First-principles data

Crystal & Space group & Case & Functional & Result \\
\hline
LiBe₂BO₄ & #121 & - & r²SCAN & net magnetic moment 0.00 μB per atom \\
Cd₄Te₃S & #156 & - & r²SCAN & volume 32.6 Å³ per atom \\
GaAlSb₂ & #156 & - & r²SCAN+rVV10 & density 4.90 g/cm³; energy above competing phases 0 meV/atom; cohesive energy 3.30 eV/atom \\
BeGa₂O₄ & #122 & temperature: 300 & Boltzmann equation in PET-MAD, on a structure that the potential relaxed and DFT didn't & mean lattice thermal conductivity at 300 K by the Boltzmann equation in a learned potential 23.87 W/(m K); lattice thermal conductivity in its best direction at 300 K by the Boltzmann equation in a learned potential 25.84 W/(m K); lattice thermal conductivity in its worst direction at 300 K by the Boltzmann equation in a learned potential 22.88 W/(m K); ratio of the best direction's lattice thermal conductivity to the worst's at 300 K by the Boltzmann equation in a learned potential 1.13; mean lattice thermal conductivity with one isotope of each element at 300 K by the Boltzmann equation in a learned potential 24.34 W/(m K); mean width of the phonons, as a share of their frequency, at 300 K by the Boltzmann equation in a learned potential 0.62 % \\
wurtzite FeN(101̄0) & #186 & NM calculation & GGA-PBEsol & surface energy 1.21 J/m² \\
Rb₅SnP₃ & #14 & - & r²SCAN+rVV10 & bulk modulus 20 GPa \\
CoNi₂Ga₂Ge & #19 & - & r²SCAN & bulk modulus 157 GPa \\
Sc₅MgOs₄ & #166 & - & r²SCAN & formation energy -0.35 eV per atom \\
Nb₂O₃ & #15 & - & r²SCAN & net magnetic moment 0.00 μB per atom \\
Li₂Ag₂ScTe₄ & #164 & - & optB86b-vdW & density 5.85 g/cm³; energy above competing phases 47 meV/atom; states at Fermi level 0.37 per eV per atom \\
Sc8Hf3TaN12 & P63/mmc & - & r²SCAN & shear modulus 184 GPa; Young's modulus 439 GPa \\
Ru₂Te₅ & #60 & - & r²SCAN+rVV10 & density 8.45 g/cm³; energy above competing phases 80 meV/atom; cohesive energy 3.97 eV/atom; states at Fermi level 0.48 per eV per atom \\